At the r²SCAN level, Sc on Hf's site next to a vacancy of O in monoclinic HfO2 [P21/c] (charge -1, on the O site with 4 Hf at 2.14 to 2.25 Å) (remark: the vacancy's electrons may be shared out unevenly) shows a Bader effective charge of an individual O atom at a distance of 4.2 Å from the defect center of -1.30 e.